Formula	Symmetry	System	Functional	Remark	Result
cubic Y₂O₃	Ia3̄	complex of Al incorporated on the Y sublattice and Zr incorporated on the Y sublattice (Al(Y)–Zr(Y)), charge 0, spin 1/2, on the Y site with 6 O at a mean 2.28 Å and the Y site with 6 O at a mean 2.28 Å, about C1 symmetry, nucleus: Zr with 6 O at 2.01 to 2.23 Å, part of the defect, 6.01 Å from the atom with the most spin	HSE	hardly checked against measurements for such a metal; the isotropic part is numerically unsure by about 3 MHz; the isotropic part lacks core polarization	principal ⁹¹Zr hyperfine value (smallest in size) -0.18 MHz; principal ⁹¹Zr hyperfine value (middle in size) -0.19 MHz; principal ⁹¹Zr hyperfine value (largest in size) -0.27 MHz
reaction Ir(EtCp)(cod)* → Ir(cyclo[C(CHCH3)CHCHCHCH])(cod)* + H* on Ir(211) precovered with 7.7 O per nm²	-	1.82 nm² cell, cod: 1,5-cyclooctadiene	rev-vdW-DF2	this method missed its lab check on clean surfaces' barriers; the clean surface was searched harder than the layer; it binds differently on the clean surface	energy of the transition state less that on the clean surface, both relative to the gas 2.56 eV
Ta(CH₃)₃Cl₂* → Ta(CH₃)₃Cl* + Cl* over Al-terminated Al₃Ta(110) in the presence of 3.6 CH₃CH(CH₂)CH₃ per nm²	-	periodic surface cell of 1.4 square nanometres	harmonic transition-state theory on RPBE//rev-vdW-DF2	the barrier may be too high, as the path starts above the reactants' lowest state; the saddle has no imaginary mode on a rigid slab; the layer rearranges into a higher form than its reference, and a lower one may exist; may be too fast, as any rise to the separated fragments isn't counted; the reactant is unbound in this method, so this means little	log10 of the forward rate constant in s⁻¹ (200 °C) -1.1; log10 of the forward rate constant in s⁻¹ (300 °C) 1.4; log10 of the forward rate constant in s⁻¹ (400 °C) 3.2
Cr adatom on freestanding monolayer 1T-SnS₂	-	-	r²SCAN+rVV10	the adatom has sunk in, nearly as a split interstitial; not checked against measurements	formation energy when neutral (from bcc Cr) 0.51 eV
HfCp(NMe2)3 adsorbed on amorphous HfO2 with 6.7 F per nm²	-	associative (non-dissociative) adsorption at 0.84 nm⁻²	r²SCAN+rVV10	one small patch, and a learned potential made the glass; the surface is metastable, as it has a lower form	deformation energy of the surface 0.58 eV; deformation energy of the adsorbate 1.68 eV; interaction energy of the deformed adsorbate and surface -4.62 eV; nonlocal dispersion term of the adsorption energy -1.13 eV
NbN	P-6m2	Ag migration by the vacancy mechanism, on Nb's site, paired with a vacancy of Nb	PBEsol on r²SCAN geometries	not checked against measurements; activation energies built on it missed their lab check	migration barrier (within the (001) plane) 2.55 eV; upper bound on the migration barrier (in all three dimensions) 3.73 eV; top of the highest hop in which the guest moves (above the lowest guest-vacancy pair) 1.49 eV
first transition state in the aqueous cleavage of the Si-H bond of SiH2(NH2)-H (a cluster model of hydrogen-rich nitride or polysilazane) by water	-	3 further explicit waters, in pure water, associative path; at this point: Si-O forms and 4 H transfers	ωB97M-V/SMD//B3LYP-D4	-	Si-H Wiberg bond order (bond to the leaving group) 0.92; intrinsic atomic orbital charge on the central Si 0.94 e; intrinsic atomic orbital charge on the leaving H -0.17 e; Si-O Wiberg bond order (forming bond) 0.30
Nb₄N₃	I4/mmm	Ag diffusion via vacancies, substitutional on the Nb site, paired with V_Nb	PBEsol on r²SCAN geometries	not checked against measurements; activation energies built on it missed their lab check	migration barrier (within the (001) plane) 3.51 eV; upper bound on the migration barrier (in all three dimensions) 4.35 eV; top of the highest hop in which the guest moves (above the lowest guest-vacancy pair) 1.84 eV
clean anatase TiO₂(101) surface	-	Si atom (bonded to H and 3 Cl) of intact adsorbed SiHCl3, at a coverage of 0.86/nm²	r²SCAN+rVV10	at best metastable, as a reacted form is lower	bond length Si-H 1.46 Å; shortest bond length Si-Cl 2.02 Å; longest bond length Si-Cl 2.05 Å; height above the adsorbate-free surface's top heavy atom 2.5 Å
H transfer from adsorbed SiH₃CH₃ to the surface, leaving adsorbed SiH₂CH₃, on Si-terminated C54-TiSi₂(111) already bearing 4.4 CH₃CH(CH₃)O per square nanometer	-	periodic surface cell of 1.36 square nanometres	harmonic transition-state theory on RPBE//rev-vdW-DF2	the layer has a lower arrangement that the search missed; the saddle has no imaginary mode on a rigid slab; the surface itself rearranges; counts from the reactant's rearranged layer; the top may be too high, as its layer is in a higher form than the reactant's; the search may have missed a lower arrangement of the layer; may be too fast, as any rise to the separated fragments isn't counted; a reactant or product has no intact minimum	log10 of the reaction probability per collision from the gas (300 °C, if the layer doesn't block it) -24.9
CuAu-I ordered InGaAs₂	-	complex of Si incorporated on the Ga sublattice and an As monovacancy (Si(Ga)–V(As)), In and Ga in alternate (001) planes (the real alloy is mostly random), charge 0, atom: Si with 3 As at 2.44 to 2.47 Å, part of the defect	r²SCAN	the vacancy's electrons may be shared out unevenly	Bader charge of Si (ground state) 0.61 e
Ag	Fm-3m	Zn on Ag's site at the coherent twin boundary on (111)	PBEsol on rescaled r²SCAN geometries (VASP)	not checked against measurements	segregation energy (on the site nearest the fault plane, negative if bound) -0.015 eV